Compound & Space group & System & Functional & Remark & Result \\
\hline
delta-Pd$_2$Al$_3$ & - & Zr dopant on an Al site (Zr$_{Al}$) (6-fold site), 11.1% Zr & DFT (r2SCAN) & - & lattice constant a 4.321 Å; unit-cell parameter c 5.148 Å; average bond length at the dopant site (6 nearest neighbors) 2.684 Å; ΔV$_{atom}$/V$_{atom}$ 4.706 % \\
ScNiSn & #62 & (100)-oriented surface, 6.6 Å film & hybrid DFT (HSE06) & doubtful: it includes the strain energy of another functional's geometry & specific surface energy 1.59 J/m2 \\